HSE06 gives a Mg–P defect pair (Mg$_{Ga}$–P$_{N}$) in wurtzite gallium(III) nitride (charge 0, spin 1/2, about C3v symmetry, nucleus: Mg with 3 N at 1.99 Å and 1 P at 2.49 Å, part of the defect, 2.49 Å from the atom with the most spin) a C$_Q$(²⁵Mg) of 23.2 MHz, a η$_Q$ of 0.00, an atomic spin population (Voronoi partitioning) of 0.055 electrons, a s contribution to the site's PAW-sphere spin magnetisation of -0.003 electrons, an atomic p spin population ρ$_p$ (PAW sphere) of 0.006 electrons and a d-projected spin magnetization within the atom's PAW sphere of 0.007 electrons.
DD-PBE0 on HSE06 geometries predicts that a Mg–Si defect pair (Mg$_{Al}$–Si$_{Al}$) in corundum (aluminium oxide) (charge +1, spin 1/2, about C1 symmetry, nucleus: Mg with 6 O at 1.93 to 2.33 Å, part of the defect, 2.33 Å from the atom with the most spin) has a C$_Q$(²⁵Mg) of 10.1 MHz and an atomic spin population (Voronoi partitioning) of 0.004 electrons.
DD-PBE0 on HSE06 geometries gives an Ag atom occupying a Mg lattice site in rock-salt magnesia (charge +1, spin 1, about Oh symmetry, nucleus: Mg with 6 O at 2.06 to 2.11 Å, 4.25 Å from the atom with the most spin, mean of 6 alike) a C$_Q$(²⁵Mg) of 1.06 MHz and an atomic spin population (Voronoi partitioning) of 0.008 electrons.
DD-PBE0 on HSE06 geometries predicts that a Ge–Mg defect pair (Ge$_{Al}$–Mg$_{Al}$) in wurtzite aluminum nitride (charge -1, spin 1/2, about C1 symmetry, nucleus: Mg with 4 N at 2.02 to 2.06 Å, part of the defect, 3.24 Å from the atom with the most spin) (remark: this charge is never the stable one) has a C$_Q$(²⁵Mg) of 2.74 MHz and an atomic spin population (Voronoi partitioning) of 0.001 electrons.
DD-PBE0 on HSE06 geometries predicts that a Mg–N defect pair (Mg$_{Hf}$–N$_{O}$) in ferroelectric orthorhombic hafnium dioxide (charge +2, spin 1/2, on the O site with 3 Hf at a mean 2.10 Å, about C1 symmetry, nucleus: Mg with 6 O at 1.93 to 2.36 Å and 1 N at 2.29 Å, part of the defect, 2.29 Å from the atom with the most spin) (remark: the electron may be partly the host's own) has a C$_Q$(²⁵Mg) of 12.7 MHz and an atomic spin population (Voronoi partitioning) of 0.004 electrons.
r2SCAN on HSE06 geometries gives an Al–Mg defect pair (Al$_{Ga}$–Mg$_{Ga}$) in β-gallia (C2/m) (charge 0, spin 1/2, on the Ga site with 6 O at a mean 2.00 Å and the Ga site with 6 O at a mean 2.00 Å, about C1 symmetry, nucleus: Mg with 6 O at 1.97 to 2.17 Å, part of the defect, 2.17 Å from the atom with the most spin) a C$_Q$(²⁵Mg) of 7.19 MHz and an atomic spin population (Voronoi partitioning) of -0.004 electrons.
r2SCAN on HSE06 geometries predicts that a La–Mg defect pair (La$_{Hf}$–Mg$_{Hf}$) in ordered Hf$_{0.5}$Zr$_{0.5}$O$_2$ (Pc) (polar orthorhombic phase, Hf and Zr in alternate (001) planes, charge 0, spin 1/2, about C1 symmetry, nucleus: Mg with 6 O at 2.00 to 2.27 Å, part of the defect, 3.09 Å from the atom with the most spin) (remark: a lower, rearranged state exists) has a C$_Q$(²⁵Mg) of 9.38 MHz and an atomic spin population (Voronoi partitioning) of 0.000 electrons.